Simulation summary

Compound & Space group & Case & experiment & Method & Remark & Result \\
\hline
trigonal SnGe₃Si₈ & P3m1 & +2% strain along the [0001] axis, no transverse cell relaxation & - & DFT-PBEsol & - & calculated band-gap energy 0.00 eV \\
trigonal Nd₂O₃ (neodymium oxide) & P-3m1 & - & a = 3.82, c = 5.98 Å (La2O3 type), density = 7.42 g/cm³ (A) & DFT-PBEsol & - & lattice parameter along the a axis 3.754 angstrom; unit-cell edge length c 5.958 angstrom; calculated density 7.682 g cm⁻³; average nearest-neighbor distance ⟨dNN⟩ 2.335 angstrom \\
alpha-ZrSi & - & - & formation enthalpy = -37 kcal/mol (FeB type, 298 K) & rSCAN & doubtful: it includes the strain energy of another functional's geometry & ΔEf -1.00 eV atom⁻¹ \\
rock-salt TiN & Fm-3m & - & shear modulus = 173 GPa (Brillouin scattering), Young's modulus = 343 GPa, C11 = 625 GPa (cubic), C12 = 165 GPa (cubic) & WC & - & density of electronic states g(E) within roughly 0.2 eV on either side of the Fermi level 0.404 states/eV per atom; average electron speed at the Fermi level 7.316 10⁵ m/s; G_VRH 200.1 GPa; E_VRH 491.2 GPa; C11 638.8 GPa; C12 130.6 GPa \\
rhombohedral ordered Si₀.₅Ge₀.₂₅Sn₀.₂₅ & R3m & (10-10) biaxial strain, ε = +3% & - & DFT-PBE & - & cell volume per atom 25.9 Å³ per atom \\
trigonal Al₃P₂As & P3m1 & - & - & PBE+D3(BJ) & - & reciprocal of the direction-averaged inverse hole effective mass 0.316 m_0; G_VRH 44.67 GPa; E_VRH 113.7 GPa; C11 151.9 GPa; C12 53.69 GPa \\
trigonal intermetallic Co₆Pd & P-3m1 & (0001) biaxial strain, ε = -1.5% & - & DFT-PBEsol & - & maximum site-projected spin moment 1.702 μ_B; strain energy Es 8.055 meV per atom; mean biaxial stress (tension positive) -8.022 GPa \\
monoclinic ordered In₀.₅Ga₀.₅S₀.₅Te₀.₅ & Pm & (001) biaxial strain, ε = +1.6% & - & HSE06@PBE & - & calculated band-gap energy 1.37 eV \\
rhombohedral GaBAsP & R3m & - & - & r2SCAN+rVV10 & without LO-TO splitting & maximum zone-center phonon frequency (no LO-TO splitting) 718 cm-1 \\
rhombohedral ordered Sc₀.₆In₀.₂Ga₀.₂N & R3m & - & - & DFT-PBEsol & - & CBM effective mass 0.52 m_0 \\
trigonal Hg₆S₂Se₃Te & P3m1 & in the Cd₆S₂Se₃Te lattice & - & PET-MAD-S 1.6 (machine-learned potential) & - & C44 9.58 GPa; Poisson's ratio (Voigt–Reuss–Hill average) 0.395; longitudinal wave velocity of the polycrystalline aggregate 2.982 km/s; transverse wave speed cT in a polycrystalline solid 1.243 km/s; θD from the mean sound velocity 136.9 K \\
2H-WSe₂ & - & under uniaxial strain of -3.6% in the [0001] direction & - & DFT (LDA) & - & strain energy Es 5.885 meV per atom; uniaxial stress σ (positive in tension) -2.777 GPa \\